Task: estimate the harmonic transition-state theory on r²SCAN+rVV10//rev-vdW-DF2 result for CH3CH(CH3)OH* → CH3C(CH3)OH* + H* on acac-precovered Ru(0001) (2.5 acac/nm²) (1.59 nm² cell, acac: acetylacetonate) (remark: the same calculation in rev-vdW-DF2 missed its lab check on clean surfaces' barriers; the barrier may be too high, as the path starts above the reactants' lowest state; may be too fast, as any rise to the separated fragments isn't counted).
Answer: base-10 logarithm of the forward reaction rate constant in s⁻¹ at 200 °C 0.0, base-10 logarithm of the forward reaction rate constant in s⁻¹ at 300 °C 2.3, base-10 logarithm of the forward reaction rate constant in s⁻¹ at 400 °C 3.9 and log10 of the reactive uptake coefficient at 300 °C, excluding site blocking by the layer -8.3

Task: estimate the rev-vdW-DF2 result for the band of the Si-O stretch of O bonded to Hf and Si (mixed with the bend of OH bonded to Hf and Si; Si-O stretch of OH bonded to Si; the lower in wavenumber of 2 such; one mode per cell) at the reacting site before the step O-H* + (O)2HfCl2* → (O)3HfCl* + HCl (earlier: HfCl4 binds at O-H and loses Cl as HCl, then the grafted group loses Cl as HCl to another O-H) on amorphous SiO2 slab bearing 4.1 OH per square nanometer of surface (cell covering 1.5 square nanometres) (remark: such values missed their lab check in r2SCAN+rVV10; one small patch, and a learned potential made the glass).
Answer: vibrational frequency in the harmonic approximation 986 cm⁻¹

Q: What does transition-state theory on RPBE//r²SCAN+rVV10 give for the etch step (*Ge)(*Si)GeF2 + HF(g) → (*Si)GeF3 + *GeH (HF breaking the Ge-Ge back bond; once the site has reacted with 1 F2) on Si0.5Ge0.5(100)-(2×1), with one F on each dimer atom (at the Ge that starts bonded to F at 1.72, F at 1.78, Si at 2.40 and Ge at 2.43 Å, whose 2.43 Å bond breaks, 1.22 nm² cell) (remark: r2SCAN+rVV10 missed its lab check on barriers; one random arrangement of the alloy)?
A: The log base 10 of the number of barrier crossings per second per open site from the gas at 25 °C and 1 Torr is -26.8, the log base 10 of the number of barrier crossings per second per open site from the gas at 250 °C and 1 Torr is -14.2 and the log base 10 of the number of barrier crossings per second per open site from the gas at 600 °C and 1 Torr is -7.3.

Q: What does r²SCAN + harmonic transition-state theory give for an added argon atom in amorphous Ta4N5 (averaged over cells, tunneling neglected) (remark: not checked against measurements; a cell of the glass isn't fully settled; the settled glass's own saddles weren't calculated, which makes the barrier unsure; a most stable site has a host atom moved to another place, and a lower one may have been missed; mostly host atoms move at a saddle, so the prefactor is poor; leaves out a cell with no converged saddle; for H in metallic glasses such barriers are mostly above the measured ones; a learned potential made the glass; may be off by several orders of magnitude)?
A: The log10 diffusivity (m²/s, 25 °C) is -92.9, the log10 diffusivity (m²/s, 100 °C) is -75.7 and the log10 diffusivity (m²/s, 400 °C) is -45.2.

Q: What does HSE06-D3(BJ) on r²SCAN+rVV10 geometries give for one Ar atom interacting with a free-standing 1H-WSe2 monolayer containing one V_Se on its top face (TS geometry for crossing the membrane) (remark: bonds of the sheet break open; new bonds form within the sheet)?
A: The computed Γ-point band gap (80-atom sheet supercell) is 0.71 eV.

Q: What does r2SCAN give for a Zn atom (neighbours O at 1.91, 1.98 and 2.06 Å; H at 1.65 Å; nearest metal Zn at 2.69 Å; 1.65 Å from the defect) at an O vacancy holding one H (charge +1; as H on metal; the missing O was bonded to 1 In and 3 Zn; nearest metals Zn at 2.0 Å, Zn at 2.1 Å, In at 2.4 Å, Zn at 2.8 Å and Zn at 3.4 Å) in amorphous indium zinc oxide with an atomic In:Zn ratio of 1:3 (remark: such values missed their lab check; a learned potential made the glass)?
A: The ⁶⁷Zn quadrupole coupling constant (C_Q) is 14.2 MHz and the electric field gradient asymmetry parameter is 0.55.

Task: estimate the r2SCAN result for manganese on Co sites in the B20 CoSi(001) / Ti-terminated TiN(111) coincidence interface (solute at the most compressed of the Co sites, 1.15 nm² of interface per solute, matching 6:15 surface unit cells, rotated 0°, TiN at 1.5% and -2.4% strain) (remark: not checked against measurements; an idealized interface, with no sites tried inside the TiN; r2SCAN probably overstates its magnetism; the host has moments that may be an artifact; the interface was relaxed in a higher electronic state).
Answer: energy of the segregated solute minus that of the solute on a substitutional site in bulk CoSi -0.09 eV

Q: What does LAK on r²SCAN geometries give for an O atom (bonded to 2 In and 1 Ga; 2.72 Å from the defect) at interstitial H (charge -1; as a hydroxyl; nearest metals In at 2.3 Å, In at 2.5 Å, Zn at 2.5 Å, Zn at 2.6 Å and Zn at 2.7 Å) in amorphous mixed oxide of indium, gallium and zinc in the atomic proportions 2:1:3 (remark: such values missed their lab check; a learned potential made the glass; metals trap two of the electrons, and in HSE06 such forms are almost never as stable as charge +1)?
A: The electric quadrupole coupling constant C_Q of the O-17 nucleus is 4.08 MHz.

Task: estimate the DD-RSH-CAM result for a rhodium-on-silicon substitution in zircon (O4SiZr).
Answer: nearest-neighbor Rh-O distance (charge state +2) 1.74 angstrom, off-center distance of the Rh dopant, charge state +2 0.42 angstrom, nearest-neighbor Rh-O distance (charge state +1) 1.77 angstrom, off-center distance of the Rh dopant, charge state +1 0.00 angstrom, nearest-neighbor Rh-O distance (charge state 0) 1.83 angstrom and off-center distance of the Rh dopant, charge state 0 0.01 angstrom

Task: estimate the PBEsol result for Zn at the coincidence interface of Cu(111) with N-terminated wurtzite AlN(000-1) (one solute atom per 0.72 nm², matched at 13:9 surface cells, rotated by 13.9°, AlN strained by -2.2% and -2.2%) (remark: not checked against measurements; an idealized interface, with no sites tried inside the AlN; the cell's two interfaces act on each other across the thin layer).
Answer: lowest segregation energy, referenced to a substitutional site in bulk Cu (negative values favour segregation) -0.52 eV

Task: estimate the RPBE//rev-vdW-DF2 result for the reaction Co(tmeda)Cl2* → Co(tmeda)Cl* + Cl* on Co(0001) (tmeda: tetramethylethylenediamine) (remark: the path may not begin at the reactant's pose; it probably has a faster way to split; no saddle was found on the path; further bonds break past the saddle).
Answer: apparent barrier along the proposed path, referenced to the gas-phase reactant -0.56 eV

Task: estimate the PBEsol ΔSCF on HSE06+D3(BJ) geometries result for a Hf atom (bonded to 5 O at 1.95 to 2.24 Å and 1 F at 2.18 Å; bonded to the added F; 2.3 Å into the amorphous HfO2 from the interface) at an O vacancy with added F (charge +1; 1.0 Å into the amorphous HfO2 from the interface) in a stack of monolayer MoS2 capped with amorphous HfO2 (remark: atoms' shifts narrowly missed their lab check; one small model of the interface; the frozen core made Hf's shifts 21% too large in test molecules).
Answer: ΔBE (Hf 4f, same atom, with defect minus without) 0.65 eV, initial-state contribution to the Hf 4f core-level shift relative to the same atom without the defect 0.60 eV and screening part of the defect-induced Hf 4f core-level shift (same atom, with vs. without the defect) 0.05 eV

Q: What does BEEF-vdW on rev-vdW-DF2 geometries give for an ordered monolayer of the thiol C18H38S (R-SH → RS* + ½ H2, R = octadecyl) on unpassivated θ-TaN(0001), Ta-terminated (coverage 3.84 molecules nm⁻², 2 per surface cell) (remark: this kind of calculation missed its lab check; such changes were mostly too negative)?
A: The change in work function after coating (Δφ) is -1.80 eV.

Q: What does HSE06 give for a Ge dangling bond (backed by three Si) with added OH near the interface of SiO2 on relaxed Si0.75Ge0.25(001) (0.6 angstroms inside the Si0.75Ge0.25 from interface 2) (remark: one site in one model; the site was built around H, so may be tight; a lower structure may be missing; not checked against measurements)?
A: The passivation energy relative to molecular O2 and H2, E_F at Si0.75Ge0.25 mid-gap, negative when exothermic is -3.06 eV and the H2O-based passivation reaction energy with 1/2 H2 by-product (negative if exothermic), Fermi energy at mid-gap of Si0.75Ge0.25 is -0.44 eV.

Task: estimate the binary-encounter-Bethe (BEB) theory on G0W0 levels//ωB97X-D3(BJ) result for gaseous VO(OEt)3 (name: triethoxooxovanadium) (remark: not checked against measurements).
Answer: total electron-impact ionization cross section Q_ion(12 eV) 0.527 Å², total electron-impact ionization cross section Q_ion(15 eV) 2.85 Å², total electron-impact ionization cross section Q_ion(20 eV) 8.66 Å², total electron-impact ionization cross section Q_ion(30 eV) 17.5 Å², total electron-impact ionization cross section Q_ion(50 eV) 25.4 Å² and total electron-impact ionization cross section Q_ion(70 eV) 27.7 Å²

Task: estimate the r²SCAN+rVV10 result for supported Pd_4 cluster on bare β-phase Si3N4(0001) (lowest-energy 2D structure, lying flat) (remark: the surface is metastable, as it has a lower form).
Answer: minimum Pd–Pd distance within the cluster 2.68 angstrom, shortest distance to a surface N atom 2.07 angstrom, total Bader charge of the cluster -0.39 e, cluster-projected net spin moment, Hirshfeld scheme 0.0 μ_B and metal–support adhesion energy of the whole cluster, with the free cluster held in its adsorbed shape (positive if bound) 13.60 eV

Task: estimate the harmonic transition-state theory on RPBE//rev-vdW-DF2 result for cleavage of RuCl2(CO)3* into RuCl(CO)3* + Cl* on a RuAl(100) slab terminated by Al and pre-covered by 1.9 CH3CH(CH2)CH3 per nm² (1.07 nm² of surface per periodic cell) (remark: it may split as it lands; no saddle was found on the path; may be too fast, as any rise to the separated fragments isn't counted).
Answer: base-10 logarithm of the forward reaction rate constant in s⁻¹ at 200 °C 10.7, base-10 logarithm of the forward reaction rate constant in s⁻¹ at 300 °C 11.2 and base-10 logarithm of the forward reaction rate constant in s⁻¹ at 400 °C 11.6

Q: What does PBEsol give for interstitial zirconium (Zr_i) diffusion in hafnon (HfO4Si) (path: the lowest for long-range travel along one line, charge +4) (remark: a rival form or path lies close; not checked against measurements)?
A: The activation volume for migration (positive when the barrier increases with pressure) is 1.4 Å3, the biaxial strain sensitivity of the activation energy for migration, (001) plane, tension positive is -282 meV/% and the change in migration barrier per unit tensile strain, uniaxial stress along [100] is -133 meV/%.

Q: What does r²SCAN+rVV10 on rescaled r²SCAN geometries give for the V_Si–Cl complex in RhSi in #62 (Cl with 6 Rh and 2 Si neighbors, including Si vacancy formation, chemical potentials from gaseous Cl2 for Cl and the pure element for Si) (remark: not checked against measurements)?
A: The dissolution energy neglecting zero-point vibrations is 2.83 eV and the solution energy including r2SCAN zero-point energy is 2.86 eV.

Task: estimate the r²SCAN molecular dynamics result for the recoil ejection of O from the surface of unterminated wurtzite-phase ZnO(10-10) (highest-lying O (3 O-Zn bonds to the surface) kicked 50° from the outward normal at a random open azimuth, 1.34 nm² in-plane cell, 0 K) (remark: not checked against measurements; may be off, as the trajectory didn't conserve energy well; a weaker kick sends it skimming sideways, and might free it in the end).
Answer: recoil energy threshold 9.41 eV and recoil-threshold to frozen-atom-removal energy ratio 1.51

Q: What does optB88-vdW//rev-vdW-DF2 give for CH3CH2O adsorbed on Ir(111) precovered with 1.9 hfac per nm² (1.61 nm² cell, hfac: hexafluoroacetylacetonate) (remark: the same calculation in rev-vdW-DF2 missed its lab check on clean surfaces)?
A: The formation energy taking CH4(g), H2O(g) and H2(g) as reference states is 1.42 eV.

Q: What does r²SCAN ΔSCF on r²SCAN+rVV10 geometries give for an Al atom (in AlCl2; bonded to 2 Cl, and to 3 Cu of the surface) of the adsorbed product of the step AlCl3 → AlCl2* + Cl* on pristine copper (111) substrate (θ = 1.14 nm⁻²) (remark: not checked against measurements; the product may have lower forms)?
A: The XPS chemical shift of Al 2p3/2 vs. Al bonded to 3 Cl in AlCl3(g) (adsorbate-free surface work function added) is -4.23 eV, the Al 2p3/2 binding-energy shift excluding final-state relaxation, with the pre-adsorption surface work function added (reference: Al bonded to 3 Cl in gas-phase AlCl3) is -1.01 eV and the final-state (FS) term of the Al 2p3/2 CLS (ref. Al bound to 3 Cl in AlCl3 gas, adsorbate-free surface WF added) is -3.22 eV.

Q: What does transition-state theory on RPBE//r²SCAN+rVV10 give for the etch step (*Ge)SiBr3 + HF(g) → *GeH + SiBr3F(g) (HF breaking the last Si-Ge back bond) on H-terminated Ge(111) (one H per surface Ge atom) (computational cell spanning 1.25 nm² in the surface plane) (remark: r2SCAN+rVV10 missed its lab check on barriers)?
A: The log base 10 of the number of barrier crossings per second per open site from the gas at 25 °C and 1 Torr is -27.3, the log base 10 of the number of barrier crossings per second per open site from the gas at 250 °C and 1 Torr is -14.5 and the log base 10 of the number of barrier crossings per second per open site from the gas at 600 °C and 1 Torr is -7.5.

Task: estimate the HSE06 result for a cobalt-on-zirconium substitution in monoclinic O2Zr (charge -2, spin 3/2, about C1 symmetry, nucleus: O with 2 Zr at 1.99 to 2.01 Å and 1 Co at 2.16 Å, 2.16 Å from the atom with the most spin).
Answer: integrated p spin density inside the atomic PAW sphere 0.030 electrons

Q: What does DD-r²SCAN give for B on Ge's site in alpha-quartz GeO2 in P3121 (net spin 1 μB at charge 0 and 0 μB at charge -1) (remark: the carrier changes its orbital on the way; one vibration describes it poorly; from an extrapolated curve; such barriers missed their lab check, and real ones can be far lower)?
A: The E_b,n (classical, CC diagram, q = 0 before capture) is 1.58 eV.

Q: What does harmonic transition-state theory on optB88-vdW//rev-vdW-DF2 give for the reaction Al(C2H5)3* → Al(C2H5)2* + C2H5* on Al-terminated Al3Ti(110) precovered with 17.9 Ti per nm² (1.4 nm² cell) (remark: the same calculation in rev-vdW-DF2 missed its lab check on clean surfaces' barriers; the program warned about an electronic state; no saddle, and the path may rise further; may be too fast, as any rise to the separated fragments isn't counted)?
A: The log10 of the reactive sticking coefficient at 300 °C is 0.0.

Q: What does r2SCAN give for a fluorine vacancy defect next to an yttrium-on-calcium substitution in CaF2 in #225 (most stable geometry for each charge state) (remark: the supercell may bias an open shell's anisotropy; not checked against measurements)?
A: The lowest eigenvalue of the elastic dipole tensor in charge state +1, with the Fermi level at the VBM (positive for lattice expansion) is 0.2 eV, the intermediate principal component of the defect elastic dipole in charge state +1, Fermi energy at the valence-band maximum, positive for a defect that expands the host is 0.5 eV and the most positive principal value of the elastic dipole tensor for charge state +1, Fermi level pinned at the VBM (positive for an expansive defect) is 0.5 eV.

Q: What does DD-PBE0 on HSE06 geometries give for a tungsten-on-hafnium substitution next to a lanthanum-on-hafnium substitution in monoclinic HfO2 in #14 (charge -1, spin 1, about C1 symmetry, nucleus: Hf with 7 O at 2.05 to 2.26 Å, 3.4 Å from the atom with the most spin) (remark: hardly checked against measurements for such a metal; the isotropic part lacks core polarization)?
A: The Hf-177 isotropic HFCC is 6.82 MHz and the dipolar ¹⁷⁷Hf hyperfine coupling constant T (A∥ = a_iso + 2T) is -0.21 MHz.

Q: What does r²SCAN-D4/SMD//B3LYP-D4 with no outer waters give for the aqueous conversion of [La(C2HO4)(H2O)7]²⁺ (capped square antiprismatic, singlet, ligand bound by 2 carboxyl O, protonated at carboxyl O) to [La(C2HO4)(H2O)6]²⁺ (dodecahedral, singlet, ligand bound by 2 carboxyl O, protonated at carboxyl O) (balanced by liquid water; ligand, in any protonation state: oxalate) (remark: not checked against measurements)?
A: The ΔG⦵ at 25 °C is 1.4 kJ mol⁻¹.

Task: estimate the RPBE//r²SCAN+rVV10 result for the reaction Si-H* + SiH2(NHtBu)2 → Si-SiH2(NHtBu)* + tBuNH2 (ligand exchange on a hydrogen-ended surface) on Si(100)-2×1 fully terminated by H–Si–Si–H dimers (calculated in a cell of 1.18 square nanometers) (remark: not checked against measurements).
Answer: reactant adsorption energy (negative if bound) 0.39 eV, reaction energy after byproduct desorption, relative to the separated reactants 0.46 eV, reaction energy from separated reactants to separated products at the most favorable site found 0.27 eV, energy change on going from infinitely separated reactants to surface-bound products, before any desorb 0.61 eV and energy required to desorb the gaseous product -0.15 eV

Task: estimate the HSE06 on r²SCAN geometries result for an O atom (bonded to 3 Ga at 1.81 to 1.89 Å) in amorphous In-Ga-Zn oxide (In:Ga:Zn = 1:3:2) (defect-free, quenched sample 6) (remark: such values missed their lab check; a learned potential made the glass).
Answer: electric quadrupole coupling constant C_Q of the O-17 nucleus 6.12 MHz

Q: What does LC-ωPBE-D3(BJ)/SMD//B3LYP-D4 give for the aqueous cleavage of the Si-O bond of Si(OH)-O at a corner of the cube Si8O12, whose other corners bear H (a cluster model of SiO2) by acid hydrolysis with H3O⁺ (3 further explicit waters, etchant at 1 mol/L, associative path) (remark: this method missed its lab check; probably too high, as the hydronium must stay beside the bond)?
A: The Gibbs free energy barrier at 25 °C (largest rise from the reactants or any preceding minimum) is 98.2 kJ mol⁻¹ and the log10 of the Eyring rate constant per bond (s⁻¹) at 25 °C and 1 M etchant is -4.4.